Simulation summary

formula, case, theory, remark, hafnium 4f7/2 core-electron binding energy shift (ΔCEBE) from the same level in the substrate [eV]
surface-hydroxylated m-HfO2(-111) (2.3 OH_t and 2.3 OH_br per nm²), "surface Hf atom (bonded to 6 O and H, and to C of the adsorbate; 1.8 Å below the adsorbate-free surface's top heavy atom) beside the adsorbed product of the step O-H* + Hf(MeCp)2Me(OMe) → O-Hf(MeCp)Me(OMe)* + MeCpH, 0.76 nm⁻² coverage", PBEsol ΔSCF on r²SCAN+rVV10 geometries, "its lab check passed, but had no case like this; the product may have lower forms; less sure for a transition metal in a compound", 0.12